HSE06 run on CuBe₂BS₄ (Pmn2₁) finished: calculated energy band gap = 3.66 eV
HSE06 run on Ta₄O₇Cl₅ (Cmmm) finished: calculated energy band gap = 1.75 eV
PBE run on MoS2 (Cm) finished: calculated energy band gap = 0.30 eV
HSEsol run on ZnSeS (P213) finished: calculated energy band gap = 1.97 eV
r2SCAN run on NaRh₆Si₃B (P6̄m2) finished: calculated energy band gap = 0.00 eV
r2SCAN run on Y2Mg2Ru (I4/mmm) finished: calculated energy band gap = 0.00 eV
HSE06 run on KSnP (R3m) finished: calculated energy band gap = 1.44 eV
r2SCAN+rVV10 run on Cs2HgGeTe4 (I-42m) finished: calculated energy band gap = 0.71 eV
an optimally tuned hybrid with spin-orbit coupling run on vacancy-ordered double perovskite Rb2PdBr6 (Fm-3m) finished: calculated energy band gap = 2.35 eV
r2SCAN0 run on LiMgF₃ (C2/m) finished: calculated energy band gap = 11.32 eV
r2SCAN run on FeCuP (P4/nmm) finished: calculated energy band gap = 0.00 eV
r2SCAN+rVV10 run on Cu₂MgBr₄ (P4̄2m) finished: calculated energy band gap = 1.88 eV
PBE run on CaTi₂O₄ (Cmcm) finished: calculated energy band gap = 0.00 eV
HSE06 run on Sr₄N₂Te (R3̄m) finished: calculated energy band gap = 0.00 eV
HSE06 run on Bi₂O₃ (bismuth sesquioxide) (C2/c) finished: calculated energy band gap = 2.89 eV [expt.: Bi2O3 (α, monoclinic, P21/c): band gap = 2.85 eV]
DD-r2SCANH with spin-orbit coupling run on ZnTe (zinc telluride) (P6₄22) finished: calculated energy band gap = 1.39 eV [expt.: ZnTe (F-43m): band gap = 2.26 eV (bulk)]